Electrons in BaZnSn2F8 (P-1) was studied in HSE06 + SOC, where its maximum power factor divided by relaxation time at 300 K with a Seebeck coefficient magnitude of at least 100 μV/K equals 18 ×10¹⁰ W/(m K² s). Within r2SCAN + SOC, free carriers (electrons) in HoVO4 (I4_1/amd, tetragonal) is found to have a (S²σ/τ)_max at T = 300 K of 4.4 ×10¹⁰ W/(m K² s), a (S²σ/τ)_max at T = 600 K of 12 ×10¹⁰ W/(m K² s) and a (S²σ/τ)_max at T = 900 K of 20 ×10¹⁰ W/(m K² s). Valence-band holes in AgRhSe2 (R-3m, rhombohedral) was studied in HSE06 + SOC, where its maximum power factor divided by relaxation time at 300 K with a Seebeck coefficient magnitude of at least 100 μV/K equals 4.0 ×10¹⁰ W/(m K² s). Within HSE06 + SOC, free carriers (electrons) in HfZrTiNi2Pd2As4 (Pm, monoclinic) is found to have a (S²σ/τ)_max at T = 300 K of 4.1 ×10¹⁰ W/(m K² s), a (S²σ/τ)_max at T = 600 K of 12 ×10¹⁰ W/(m K² s) and a (S²σ/τ)_max at T = 900 K of 12 ×10¹⁰ W/(m K² s). Within r2SCAN + SOC, free carriers (electrons) in monoclinic Li2SnO3 (C2/c, monoclinic) is found to have a (S²σ/τ)_max at T = 300 K of 2.8 ×10¹⁰ W/(m K² s), a (S²σ/τ)_max at T = 600 K of 7.7 ×10¹⁰ W/(m K² s) and a (S²σ/τ)_max at T = 900 K of 14 ×10¹⁰ W/(m K² s). Within r2SCAN + SOC, free carriers (electrons) in olivine-type LiMgAsO4 is found to have a (S²σ/τ)_max at T = 300 K of 2.9 ×10¹⁰ W/(m K² s), a (S²σ/τ)_max at T = 600 K of 8.2 ×10¹⁰ W/(m K² s) and a (S²σ/τ)_max at T = 900 K of 15 ×10¹⁰ W/(m K² s). Within HSE06 + SOC, free carriers (electrons) in YBr3 (R-3, rhombohedral) is found to have a (S²σ/τ)_max at T = 300 K of 25 ×10¹⁰ W/(m K² s), a (S²σ/τ)_max at T = 600 K of 39 ×10¹⁰ W/(m K² s) and a (S²σ/τ)_max at T = 900 K of 45 ×10¹⁰ W/(m K² s). Within r2SCAN + SOC, valence-band holes in SrPd (Cmcm, orthorhombic) (remark: The undoped crystal's own electrons and holes change the coefficient by 10 μV/K or more up to 10²¹ per cm³ at 300 K, up to 10²¹ at 600 K and up to 10²¹ at 900 K, and the second set's often at heavier doping and lower temperature too. Those values, of which some even have their sign reversed, hang on the overlap, and on giving electrons and holes the same relaxation time) is found to have a (S²σ/τ)_max at T = 300 K of 9.8 ×10¹⁰ W/(m K² s), a (S²σ/τ)_max at T = 600 K of 16 ×10¹⁰ W/(m K² s) and a (S²σ/τ)_max at T = 900 K of 10 ×10¹⁰ W/(m K² s). Within HSE06 + SOC, valence-band holes in VN (I4_1md, tetragonal) is found to have a maximum power factor divided by relaxation time at 300 K with a Seebeck coefficient magnitude of at least 100 μV/K of 6.7 ×10¹⁰ W/(m K² s). Within HSE06 + SOC, free carriers (electrons) in IrSb2 (P2_1/c, monoclinic) is found to have a (S²σ/τ)_max at T = 300 K of 26 ×10¹⁰ W/(m K² s), a (S²σ/τ)_max at T = 600 K of 57 ×10¹⁰ W/(m K² s) and a (S²σ/τ)_max at T = 900 K of 80 ×10¹⁰ W/(m K² s). Within HSE06 + SOC, valence-band holes in ordered AgGaTe1.5S0.5 (C2, monoclinic) is found to have a (S²σ/τ)_max at T = 300 K of 6.4 ×10¹⁰ W/(m K² s), a (S²σ/τ)_max at T = 600 K of 21 ×10¹⁰ W/(m K² s) and a (S²σ/τ)_max at T = 900 K of 33 ×10¹⁰ W/(m K² s). Within r2SCAN + SOC, valence-band holes in γ-PdCl2 (remark: The undoped crystal's own electrons and holes change the coefficient by 10 μV/K or more up to 10¹⁸ per cm³ at 600 K and up to 10¹⁹ at 900 K, and the second set's often at heavier doping and lower temperature too. Those values, of which some even have their sign reversed, hang on the gap, and on giving electrons and holes the same relaxation time. r2SCAN usually makes a gap too narrow. HSE06 gives these bands a gap of 2.08 eV) is found to have a maximum power factor divided by relaxation time at 300 K with a Seebeck coefficient magnitude of at least 100 μV/K of 6.9 ×10¹⁰ W/(m K² s).